First-principles data

XeF2 on an otherwise clean Ta(110) surface, coverage 0.81 per nm², reacted: split into Xe (unbound) and 2 × F (on Ta), 2 Xe-F bonds opened
functional: r2SCAN+rVV10
QTAIM net charge on the adsorbate's original atoms: -1.59 e
ΔWF on adsorption: -0.40 eV